DFT results

r²SCAN gives LiAuSb$_2$ (C2/m) a mean distance from the Sb site to its 6 nearest neighbours of 2.848 Å.

HISS+SOC predicts that TiIr$_7$ (Fm-3m) has a calculated band gap of 0.00 eV.

M06-SX gives Cs$_2$H$_2$FCl$_3$ (Fmm2) ([100] axis strained uniaxially by +2.4%) a calculated band gap of 6.05 eV.

As measured, CdO (Fm-3m) has an optical gap of 2.3 eV (undoped). HSE predicts that CdO (R3m) has a calculated band gap of 1.06 eV.

rVV10 gives ordered TiS$_{1.25}$Se$_{0.75}$ (Pm) a formation energy of -1.31 eV/atom.

GFN1-xTB (tight binding) gives PtS (P4$_2$/mmc) (under biaxial strain of -1.6% in the (110) plane) (remark: doubtful: it relaxed to a cell whose proportions differ from the given one's by over 8%; without LO-TO splitting) a highest zone-center phonon of 383 cm-1.

SevenNet-0 (machine-learned potential) predicts that MnFeSi$_8$ (Cmmm) (remark: without LO-TO splitting) has a highest zone-center phonon of 386 cm-1.

r²SCAN gives Ag$_2$CuSn (Amm2) a density of states within about 0.2 eV of the Fermi level of 0.268 states/eV per atom.